Calculated properties

cubic AgPd2Te4 [Fd-3m, no. 227], Bi substituting for Ag, 1 in 8 by DFT (r2SCAN) → unit cell dimension a 11.53 Å, average of the 4 shortest interatomic distances from the doping site 2.957 Å, atomic volume change ΔΩ/Ω0 1.635 %
monoclinic GeSi4C2 [Cm, no. 8] by DFT (r2SCAN) → unit cell dimension a 5.857 Å, lattice constant b 3.381 Å, c lattice constant 20.41 Å
triclinic Cd3B2O6 [P-1, no. 2], neutral vacancy on the B sublattice (site 1 of 2), 44-atom cell by PBEsol+D3 → total magnetization of the cell 1 μ_B, highest spin moment of any atom 0.438 μ_B
orthorhombic Sn4Ag11Ni [Pmm2, no. 25], Bi substituting for Sn (site 1 of 4), 1 in 8 by SOGGA → density of states within about 0.4 eV of the Fermi energy 0.333 states/eV per atom
CaNiAsN [P4/nmm], (100) surface, 5.5 Å film by DFT (r2SCAN) → specific surface energy 1.2 J m-2
CsKHgTe [P4222] by hybrid DFT (HSE06) → formation energy -0.8 eV atom⁻¹
monoclinic Pt3Ta2S2Se8 [C2/m, no. 12] by N12 → computed electronic band gap 0.0 eV
orthorhombic SnGePb5Si [P222, no. 16] by DFT (r2SCAN) → density of states within about 0.4 eV of the Fermi energy 0.212 states/eV per atom
CdHg2Zn2Se5 [Imm2], (100) surface, 8.3 Å film by hybrid DFT (HSE06) → specific surface energy 0.2 J m-2
Lu2Au2In [P4/mbm], (100) surface, 11.6 Å film by rMS-RPBEl (remark: doubtful: it includes the strain energy of another functional's geometry) → specific surface energy 1.4 J m-2
monoclinic Sn2BaCs2S4 [C2/m, no. 12] by hybrid DFT (HSE06) → atomic volume 34 Å³ per atom
rhombohedral Hf2CN [R3m, no. 160], Si substituting for C, 1 in 7 by optB86b-vdW (remark: doubtful: it includes the strain energy of another functional's geometry) → energy of substitution 2.1 eV
tetragonal ZnMg2O3 [P42/mmc, no. 131], Al substituting for Zn, 1 in 8 by DFT (r2SCAN) → unit cell dimension a 5.569 Å, c lattice constant 5.569 Å, average of the 4 shortest interatomic distances from the doping site 1.789 Å, atomic volume change ΔΩ/Ω0 -0.431 %
SrAg2SbAs [P4/nmm], (100) surface, 4.6 Å film by DFT (PBEsol) (remark: doubtful) → density of states within about 0.2 eV of the Fermi energy 0.516 states/eV per atom
tetragonal Ni3PtSi2 [P4mm, no. 99], neutral vacancy on the Ni sublattice (13-fold site), 24-atom cell by DFT (r2SCAN) → density of states within about 0.4 eV of the Fermi energy 0.259 states/eV per atom
rhombohedral Mn3Nb2Ge [R-3m, no. 166], neutral vacancy on the Ge sublattice, 24-atom cell, from the pure elements by hybrid DFT (HSE06) (remark: doubtful: it includes the strain energy of another functional's geometry) → formation energy 1.8 eV